[r2SCAN meta-GGA] a-InGaO (In:Ga = 3:1), O atom (bonded to 2 In and 1 Ga; to 3 In and 1 Ga without the defect; 2.82 Å from the defect) at an O vacancy (charge +2; the missing O was bonded to 2 In and 2 Ga; nearest metals In at 2.2 Å, Ga at 2.4 Å, In at 2.5 Å, Ga at 2.6 Å and Ga at 3.4 Å) (remark: such values missed their lab check; a learned potential made the glass; includes a lasting rearrangement of the glass): C_Q(¹⁷O) = -5.16 MHz, quadrupole asymmetry parameter η = 0.70
[r2SCAN+rVV10] free-standing ZrO₂ slab (parent phase: polar orthorhombic Pca21, orientation: (011), cation layers: 6), c-axis polarization, 38 Å² cell, 3 H₂O added to each surface, 1 H⁺ relocated from the positively poled to the negatively poled surface (remark: not checked against measurements): surface energy σ (mean of both faces, relative to the crystal and free H2O at 0 K) = -0.08 J m⁻², total energy referenced to the bulk monoclinic (P21/c) crystal and isolated H₂O molecules at T = 0 K = 4.2 meV per cation, ΔE_bulk of the parent phase relative to the m-phase (P21/c) = 34.8 meV per cation
[HSE06 hybrid DFT] La₇Ir₃ (P6₃mc, #186), r2SCAN-relaxed structure: Sharvin conductance per unit area through the (0001) plane = 0.296 ×10¹⁵ S/m², Sharvin conductance per unit area through the (101̄0) plane = 0.227 ×10¹⁵ S/m², Sharvin conductance per unit area through the (112̄0) plane = 0.228 ×10¹⁵ S/m², Sharvin conductance per unit area through the (101̄1) plane = 0.282 ×10¹⁵ S/m²
[r2SCAN meta-GGA] a-InGaZnO₄, O atom (bonded to 3 Ga and 1 Zn; 3.44 Å from the defect) at interstitial H (charge -1; as H on metal; nearest metals Zn at 1.6 Å, Zn at 1.7 Å, In at 3.2 Å, In at 3.2 Å and Ga at 3.3 Å) (remark: such values missed their lab check; a learned potential made the glass; usually not the lowest form at this charge; the sign means little, as η is near 1): C_Q(¹⁷O) = -4.28 MHz, quadrupole asymmetry parameter η = 0.90
[r2SCAN + defect scattering theory] Ir (Fm3̄m, #225), chromium at a substitutional site (remark: spin-orbit coupling would change it; it's magnetic in only some functionals): residual resistivity increase per at.% of defects, dilute limit = 1.59 μΩ cm per at.%
[PBE0-D3(BJ)/SMD//B3LYP-D4] the aqueous cleavage of the Si-Cl bond of SiH(SiH3)2-Cl (a cluster model of silicon after a halogen's etch) by water, 3 further explicit waters, in pure water, associative path (remark: this method missed its lab check; the change with temperature is unreliable; rough, as its top isn't a saddle): common logarithm of the transition-state theory (TST) rate per bond per second in pure water at 80 °C = 7.3, common logarithm of the transition-state theory (TST) rate per bond per second in pure water at 160 °C = 7.1
[r2SCAN ΔSCF] Ge-I, phosphorus-vacancy complex, at the measured lattice, charge -3, atom: Ge with 1 P at 2.38 Å and 3 Ge at 2.45 to 2.48 Å, 2.4 Å from the defect (remark: such values missed their lab check; one k-point can split like atoms by about 0.3 eV): Ge 2p XPS chemical shift relative to the defect-free host = -0.29 eV, initial-state component of the germanium 2p XPS chemical shift, referenced to the defect-free host = -0.31 eV, final-state term of the Ge 2p CLS (referenced to the defect-free bulk) = 0.02 eV
[ωB97X-D3(BJ)] gaseous CF3OCHF2⁻, doublet, in loosely held pieces, anion of: difluoromethyl trifluoromethyl ether: shortest C–F distance = 1.343 Å, shortest C–H distance = 1.102 Å, shortest C–O distance = 1.230 Å
[LC-ωPBE-D3(BJ)/SMD//B3LYP-D4 with no outer waters] aqueous conversion of [SnCl2(H2O)4]²⁺ (octahedral, singlet) to [SnCl2(H2O)5]²⁺ (pentagonal bipyramidal, singlet), water in the balanced reaction taken as liquid (remark: not checked against measurements): standard Gibbs energy change at 25 °C = 18.5 kJ mol⁻¹
[ωB97X-D3(BJ)] gaseous InCl2(OH2)⁻, singlet, anion of: aquadichloroindium: In partial atomic charge (Hirshfeld) = 0.05 e, Hirshfeld atomic charge of each Cl = -0.49 e, Hirshfeld charge on the aqua ligand = -0.08 e
[HISS] ordered Hf₀.₅Zr₀.₅O₂ (Pc, #7), substitutional gallium impurity at the hafnium site, total magnetization (μB): 2 for q = +1, 1 for q = 0, metastable minimum for q = +1 (remark: the same atoms are lower as another defect; such values missed their lab check): E_rel (q = +1, from the q = 0 geometry) = 1.29 eV, Huang–Rhys factor S for relaxation in charge state +1 from the geometry of charge state 0 = 40, ħω_eff, charge state q = +1, along the +1/0 configuration coordinate = 28 meV, E_rel (q = 0, from the q = +1 geometry) = 1.43 eV, Huang–Rhys factor S for relaxation in charge state 0 from the geometry of charge state +1 = 42, ħω_eff, charge state q = 0, along the +1/0 configuration coordinate = 30 meV
[CCSD(T)//ωB97X-D3(BJ)] gas-phase electron-impact dissociative ionization TiCl₃(OSiH₃) + e⁻ → SiH₃O⁺ (rearranged) + TiCl₃ + 2e⁻ (remark: not checked against measurements; some of this molecule's thresholds have a large triples correction): thermochemical threshold at 0 K = 11.13 eV
[r2SCAN+rVV10] (101)-oriented alpha-cristobalite SiO₂ with 4.9 Q3 Si-OH surface sites per nm², loss peak (mostly the O-H stretch of OH bonded to Si) in the infrared difference spectrum (after less before, reacting groups only, field normal to the surface, 20 cm-1 line width) of the step O-H* + Hf(MeCp)2Me(OMe) → O-Hf(MeCp)2(OMe)* + CH4, 1.6 nm² supercell (remark: such values missed their lab check in r2SCAN+rVV10; the product may have lower forms): harmonic normal-mode frequency = 3773 1/cm
[ωB97X-D3(BJ)] gaseous ZnCl(dmae)⁻, doublet, anion of: chloro(2-dimethylaminoethoxo)zinc: Zn–Cl separation = 2.353 Å, Zn–O separation = 1.954 Å, Zn–N separation = 2.316 Å, Cl–Zn–N angle = 95 deg, Cl–Zn–O angle = 114 deg, N–Zn–O angle = 81 deg
[r2SCAN meta-GGA] Al₂Y (Fd3̄m, #227), native yttrium interstitial, lowest-energy non-dumbbell interstitial found, in an open site: relaxation volume in a 96-site supercell = 34.5 Å^3, Bader charge of the Y interstitial = 0.55 e
[CCSD(T)//ωB97X-D3(BJ)] the gas-phase dissociative electron attachment e⁻ + C2F5I → C2F5⁻ + I, parent molecule: pentafluoroiodoethane (remark: not checked against measurements): thermochemical threshold at 0 K = 0.30 eV